Simulation summary

* AsB3N2 (space group #8): GW (G0W0@PBE) calculated smallest direct gap 2.161 eV